Simulation summary

[r2SCAN+rVV10] MoReS₄ (space group C2/m), sheet, 1-layer slab: N(E) within ~0.2 eV of E_F = 0.535 states/eV per atom
[PET-OMat-S (machine-learned potential)] wurtzite AlN (space group P6₃mc), (101̄0) face, t_film = 5.4 Å: surface energy per unit area = 1.98 J/m^2
[DFT (r2SCAN)] Ta₃Ge₅Si (space group C2), hafnium at the tantalum position (next to 7 Ge and 3 Si), on 1 of 9 sublattice sites: unit cell dimension a = 4.959 Å, unit-cell parameter b = 8.575 Å, unit-cell parameter c = 6.736 Å, average distance from the impurity site to the 10 nearest atoms = 2.807 Å, relative change in volume per atom = 0.881 %
[B3LYP] zircon-type CaCrO₄, (1 1 0) face, t_film = 13.0 Å (remark: doubtful): ionization potential = 8.72 eV
[DFT (r2SCAN)] BaSrCd4P4 (space group C2/m): highest Γ-point phonon frequency of the simulation cell = 283.7 cm-1, E_mix (ref. BaCd₂P₂ and SrCd₂P₂, both P3̄m1) = 5.674 meV/atom
[DFT (r2SCAN)] SrRuO₃ (space group Pnma), (0 0 1) face, t_film = 5.5 Å: vacuum work function = 4.35 eV [experiment: SrRuO3 (Pnma): work function = 5.3 eV]
[DFT (PBEsol)] CoCu₅S₈ (space group R3̄m): N(E) within ~0.4 eV of E_F = 0.727 states/eV per atom, E_mix (ref. Co₃S₄ and Cu₃S₄, both Fd3̄m) = -30.84 meV/atom
[DFT (PBE)] WC-type NbN (space group P6̄m2), (112̄0) face, t_film = 7.4 Å: surface energy per unit area = 2.87 J/m^2
[HSE06@PBE] HgZn₂S₂Se (space group Imm2), (1 0 0) face, t_film = 3.9 Å: EA = 3.46 eV
[MACE-MPA-0 (machine-learned potential)] V₄Co₃Ni₅Sn₄ (space group P4̄3m) (remark: doubtful: the cell and its end members may not have kept one structure): E_mix (ref. VCo₂Sn and VNi₂Sn, both Fm3̄m) = 12.63 meV/atom
[hybrid DFT (HSE06)] GeSb₂Se₄ (space group R3m): theoretical bandgap = 0.34 eV
[PBE0@PBE] ZrO₂ (space group P4₂/nmc): theoretical bandgap = 6.82 eV [experiment: band gap = 5.8 eV (tetragonal)]
[r2SCAN+D3(BJ)] Sn₃S₅Se (space group Cm) (remark: doubtful: it includes the strain energy of another functional's geometry): E_f = -0.57 eV/atom
[DFT (PBE)] MoGeSi (space group Cmcm): unit cell dimension a = 4.640 Å, unit-cell parameter b = 8.074 Å, unit-cell parameter c = 4.635 Å, theoretical density = 7.524 g/cm^3, average nearest-neighbor distance = 2.643 Å, shortest interatomic distance = 2.639 Å
[optB88-vdW] InTe (space group I4/mcm), (1 0 1) face, t_film = 10.7 Å (remark: doubtful: it includes the strain energy of another functional's geometry): surface energy per unit area = 0.49 J/m^2
[DFT-LDA] NiAs-type MoN, (101̄0) face, t_film = 5.0 Å: N(E) within ~0.4 eV of E_F = 0.565 states/eV per atom
[DFT (PBE)] Zr₂Ti₂NbN₅ (space group C2/m): shortest interatomic distance = 2.057 Å
[DFT (PBE)] Ag₂Cd (space group Immm): unit cell dimension a = 3.044 Å, unit-cell parameter b = 4.133 Å, unit-cell parameter c = 8.957 Å, theoretical density = 9.671 g/cm^3, average nearest-neighbor distance = 2.964 Å, shortest interatomic distance = 2.959 Å
[DFT (PBEsol)] Ga3AlN4 (space group P3m1), O substituting for N (site 3 of 4), 1 in 16: unit cell dimension a = 3.174 Å, unit-cell parameter c = 10.34 Å, average distance from the impurity site to the 4 nearest atoms = 2.007 Å, relative change in volume per atom = 1.246 %
[DFT (PBEsol)] β-Si₃N₄ (space group P6₃/m), carbon at the nitrogen position (site 2 of 2), 12.5% C doping (remark: doubtful): total magnetization of the cell = 0.111 μB, maximum site-projected spin moment = 0.047 μB
[PBE+D3(BJ)] Ni₂PClBr₂ (space group Pmm2): net magnetization = 0.21 μ_B/atom
[HSE06@PBE] Sn₂AsBr (space group Pmn2₁), sheet, N = 2 layers: theoretical min. direct gap = 1.242 eV
[DFT-LDA] SrCa₂F₆, (110) film, roughly 10 Å in thickness, a {111} face of the cubic parent, outermost fluorine substituted with bromine: EA = 3.86 eV
[DFT (PBEsol)] rock-salt AlAs (space group Fm-3m), (001) surface, 7.9 Å film: vacuum work function = 4.85 eV
[DFT-LDA] Ge3As4 (space group P-43m), neutral Ge-on-As antisite, 28-atom cell: theoretical energy of the lowest unoccupied state relative to the highest occupied state = 0.000 eV
[DFT (PBEsol)] ZrTiSi₂N₄O₂ (space group P1): one-third of the trace of the high-frequency dielectric tensor = 4.811, direction-averaged n(0) = 2.193
[DFT (PBEsol)] InSc2N3 (space group Immm), (010) surface, 9.1 Å film: EA = 3.00 eV
[vdW-DF] Ti2TaHfSi4 (space group Pmmm): N(E) within ~0.4 eV of E_F = 0.569 states/eV per atom
[PBE+D3(BJ)] In6Se3TeS2 (space group Cm): bulk modulus K = 26 GPa
[PBE+D3(BJ)] WMoS₂Te₂ (space group Pm) (remark: doubtful: the average over energy may be far from the value at the Fermi level itself, and can even change the other way): N(E) within ~0.4 eV of E_F = 0.314 states/eV per atom
[DFT (PBE)] Pt3S3TeSe2, sheet (remark: doubtful: the cell and its end members may not have kept one structure): enthalpy of mixing from the two-dimensional end members PtSSe and PtSTe of the same structure type = -0.967 meV/atom
[rev-vdW-DF2] TiGaSb (space group Fdd2), (1 0 0) face, t_film = 5.3 Å: N(E) within ~0.2 eV of E_F = 0.814 states/eV per atom